First-principles data

formula, method, remark, "k_hop,down per path (T = 25 °C) [s⁻¹]", "k_hop,down per path (T = 100 °C) [s⁻¹]", "k_hop,down per path (T = 250 °C) [s⁻¹]", "k_hop,down per path (T = 400 °C) [s⁻¹]"
lone Mn adatom at a square-microfaceted A step on Au(111), transition-state theory on r²SCAN+rVV10, this method missed its lab check on barriers, 4.3e+06, 6e+07, 1.2e+09, 6.6e+09